Computed values

## IO3 (space group P-1, triclinic)
r²SCAN+rVV10 results
C24: 3.3 GPa
C25: -9.4 GPa
C26: -24.5 GPa
C34: 0.3 GPa
C35: -14.8 GPa
C36: -6.2 GPa

## Ba3MgRu2O9 (space group P-3m1)
r²SCAN results
C11: 268 GPa
C12: 87.4 GPa
C13: 78.2 GPa
C33: 275 GPa
C44: 80.5 GPa
C14: 11.8 GPa